Calculated properties

| formula | space group | system | functional | result |
|---|---|---|---|---|
| Ce1 Na1 O2 | I4$_1$/amd, no. 141 | - | MACE-MPA-0 (machine-learned potential) | mean atomic volume 15.7 Å³ per atom |
| C2 N1 Ta6 | P312, no. 149 | biaxial ε$_∥$ = -0.75%, (0001) plane | PBE | strain component in the direction normal to (0001) 0.601 % |